First-principles data

HSE06 gives C15H16N4O (P-1) a computed E_gap of 4.1 eV.
r2SCAN+rVV10 predicts that cesium lithium calcium bromide (Cs₂LiCaBr₅) (Cmc2₁) has a ΔE_hull of 24 meV atom⁻¹, an E_coh per atom of 3.50 eV/atom and a mass density of 3.69 g/cm³.
r²SCAN predicts that Ba₃CaSb₂O₉ (P3̄m1) has a valence-band hole effective mass within the ab plane of 2.1 m_e and a hole effective mass along c of 2.8 m_e.
r²SCAN predicts that yttrium gold silicide (Y₂AuSi) (P2₁/m) has a real part of the dielectric constant at a wavelength of 633 nm of 1.8 and an imaginary part of the dielectric constant at a wavelength of 633 nm of 16.